First-principles data

Crystal  Symmetry  System  Method  Remark  Result
monoclinic Fr5BrClI3  Cm, monoclinic  -  r2SCAN meta-GGA  -  energy of mixing from Fr5Br2I3 and Fr5Cl2I3 in the C2/m structure 0.300 meV/atom
monoclinic Ba4Bi2S  C2/m, monoclinic  -  HSE06 hybrid DFT  -  shortest distance between two atoms 3.194 Å
cubic MnCo2Ge  Fm-3m, cubic  tin substitutional on manganese, on 1 of 8 sublattice sites  PET-OMat-S (machine-learned potential)  -  substitution energy 1.78 eV
tetragonal HfPt2Cu(100)  I4/mmm, tetragonal  7.9 Å thin film  HSE06 hybrid DFT  -  calculated band gap 0.00 eV
C15 TaV2  -  -  HSE12s  -  density of states within about 0.4 eV of the Fermi level 1.087 states/eV per atom
TaNb3Mn2In2  I4/mmm  -  MACE-MPA-0 (machine-learned potential)  -  formation energy 0.00 eV per atom
orthorhombic NbRhAs2  Pnma, orthorhombic  -  DFT (PBEsol)  -  density of states within about 0.4 eV of the Fermi level 0.472 states/eV per atom
monoclinic MnZn6Ga6  C2/m, monoclinic  -  PBEsol+DMFT  -  largest lasting moment of a d shell in the paramagnet 2.420 μB; largest instantaneous moment of a d shell 2.867 μB
MnBr2  P63mc  sheet, 3 layers  HSE06 hybrid DFT  doubtful  electron affinity 3.25 eV
orthorhombic Ta2Nb2Pt5  Immm, orthorhombic  -  PET-OMat-S (machine-learned potential)  -  formation energy -0.52 eV per atom
tetragonal Li2BaAs2  I4/mmm, tetragonal  -  DFT-LDA  -  calculated gap between filled and empty levels 0.000 eV
hexagonal Mg3Rh2PdIn3  P-62m, hexagonal  neutral vacant indium site, 27-atom simulation cell  SCAN+rVV10  -  density of states within about 0.4 eV of the Fermi level 0.442 states/eV per atom